Calculated properties

| crystal | symmetry | method | bulk modulus [GPa] |
|---|---|---|---|
| tetragonal CoAgP | P4/nmm | PET-OMat-S (machine-learned potential) | 114 |
| tetragonal ZnRhPtTa | I-4m2 | DFT-PBEsol | 246 |
| orthorhombic Zn6Pd3Nb2Zr | Imm2 | DFT-PBEsol | 155 |
| rhombohedral HfLaN2 | R-3m | PET-OMAD-S (machine-learned potential) | 176 |
| tetragonal IrZrCa | P4/nmm | DFT-PBEsol | 75 |
| monoclinic LaAcCs2S3O | Pm | MACE-MPA-0+D3(BJ) (machine-learned potential) | 31 |
| monoclinic Sc2Lu2N2O3 | Cm | SevenNet-l3i5 (machine-learned potential) | 122 |
| Ti4SiCN2 | Pmm2 | DFT-PBEsol | 144 |
| tetragonal SnAl3Co4 | P4/mmm | DFT-PBEsol | 185 |
| monoclinic AlYI4 | C2/m | rVV10 | 15 |
| K2CdGeCl6 | R3 | PET-OMat-S (machine-learned potential) | 25 |
| orthorhombic AlLaSe2 | Pmn21 | DFT-HSE06 | 55 |
| trigonal HfTi4ZrN6 | P3m1 | DFT-PBEsol | 284 |
| CaMg2P2 | P-3m1 | DFT-r2SCAN | 62 |
| Hg4SSe2Te | R3m | Stillinger-Weber (force field) | 51 |
| trigonal TiBaP2S8 | P-3 | PET-OMat-S+D3(BJ) (machine-learned potential) | 39 |